formula & symmetry & method & average of the 8 shortest interatomic distances from the Sr site [angstrom] \\
\hline
SrSe2 & C2/c & PBEsol & 3.153 \\
Mg3SrGe8O20 & No. 6 & r2SCAN & 2.495 \\